DFT results

H scission step AlH2(N(CH3)3)* → AlH(N(CH3)3)* + H* on the Al/Ru termination of RuAl(110)
functional: rev-vdW-DF2
transition-state Al–H bond length for the bond being broken: 2.34 Å
TS imaginary mode frequency with a frozen slab (absolute value): 323 1/cm
q_Bader(ads) at the TS: 1.05 e
ZPE difference between transition state and initial state: -0.03 eV

the reaction AlH2(Cp)* → AlH(Cp)* + H* on Al-terminated D023-ZrAl3(110)
functional: rev-vdW-DF2
transition-state Al–H bond length for the bond being broken: 3.22 Å
TS imaginary mode frequency with a frozen slab (absolute value): 338 1/cm
q_Bader(ads) at the TS: -1.39 e
ZPE difference between transition state and initial state: -0.07 eV

reaction AlH3(N(CH3)3)* → AlH2(N(CH3)3)* + H* on Al-terminated Al3Ti(110) precovered with 15.0 F per nm², surface cell area 1.4 nm²
functional: rev-vdW-DF2
remark: the layer has a lower arrangement that the search missed; the barrier may be far too high, as the path may not begin at the reactant's lowest pose; the surface itself rearranges; counts from the reactant's rearranged layer; the top may be too high, as its layer is in a higher form than the reactant's; may include a further rebuilding of the surface
transition-state Al–H bond length for the bond being broken: 2.40 Å
TS imaginary mode frequency with a frozen slab (absolute value): 90 1/cm
q_Bader(ads) at the TS: 0.10 e
ZPE difference between transition state and initial state: -0.05 eV